DFT results

clean Pt(111), one impact of a neutral 14.3 eV Xe atom, incident at 45° from the normal, on a line that passes 1.59 Å from Pt at the top and 1.69 Å from Pt at the top, slab at 0 K
functional: r2SCAN molecular dynamics
remark: not checked against measurements; one trajectory, not a mean
number of unhealed bond breaks in the slab: 0.00